{"formula": "Na3Ga2RhO6", "sg": "C2/m", "xc": "HSE06", "calculated smallest direct band-gap energy Eg,dir [eV]": 4.32, "calculated band gap with SOC [eV]": 4.24}
{"formula": "C2H8CoMoN2O4", "sg": "P21/c", "xc": "r2SCAN+rVV10", "calculated smallest direct band-gap energy Eg,dir [eV]": 1.53}